Simulation summary

When Bi$_{6}$Cd$_{8}$NaCs in Pmmm, orthorhombic (+1.5% (001) biaxial strain) is calculated with DFT-PBEsol, the density of states within about 0.4 eV of the Fermi level is 0.294 states/eV per atom. When Pd2CoNi in P3m1 is calculated with EAM (force field), the bulk modulus is 167 GPa. When BaAl2ZrO6 in P4/mmm is calculated with DFT-PBEsol, the electron effective mass is 0.59 electron masses. We ran HSE06@PBE on ZrAl$_{2}$SrO$_{6}$ in P4/mmm, tetragonal (using the BaAl$_{2}$ZrO$_{6}$ cell parameters) and found that its computed band gap is 3.53 eV. We ran PW91 on Eu$_{2}$STe in P4/mmm, tetragonal (remark: doubtful) and found that its density of states within about 0.2 eV of the Fermi level is 0.594 states/eV per atom and its spin polarisation near the Fermi level is 84.61 %. When tetragonal BaO2 in I4/mmm is calculated with DFT (LDA), the hole mass (harmonic mean over directions) is 2.787 m_e. When CdGa2Te4 (I-4) is measured, the density is 5.77 g/cm³ (defect chalcopyrite) and a = 6.093, c = 11.81 Å (thiogallate). When defect chalcopyrite CdGa2Te4 in I-4 is calculated with DFT-PBE, the density is 5.372 g/cm³, the mean distance to the nearest neighbour is 2.701 Å, the lattice constant a is 6.265 Å, the lattice constant c is 12.01 Å and the mean distance from the Ga site to its 4 nearest neighbours is 2.675 Å. When AuLiB$_{2}$C$_{2}$ in P$\bar{3}$m1, trigonal is calculated with PET-OMat-S (machine-learned potential), the volume is 10.8 Å³ per atom. When YSn3 in Fm-3m is calculated with DFT-PBEsol, the density is 6.935 g/cm³, the mean distance to the nearest neighbour is 3.259 Å, the lattice constant a is 7.526 Å and the mean distance from the Sn site to its 8 nearest neighbours is 3.259 Å. We ran SevenNet-l3i5 (machine-learned potential) on Ni$_{2}$Co$_{2}$RuSi$_{10}$ in R$\bar{3}$m, rhombohedral (+2% (0001) biaxial strain) and found that its volume is 13.6 Å³ per atom. When hexagonal Eu₆CdIn in #187 is calculated with PET-OMat-S (machine-learned potential), the shear modulus (Hill average) is 8.41 GPa, the Young's modulus (Hill average) is 21.94 GPa, the elastic constant C11 is 27.06 GPa, the elastic constant C12 is 14.07 GPa, the elastic constant C13 is 12.18 GPa and the elastic constant C33 is 37.95 GPa. When GeSi$_{5}$N$_{8}$ in Pm, monoclinic (shear strain of +4.5% between the [010] and [001] directions) is calculated with DFT-PBEsol, the mean distance to the nearest neighbour is 1.742 Å, the shortest distance from N to its first shell of neighbours is 1.720 Å and the longest distance from N to its first shell of neighbours is 1.833 Å.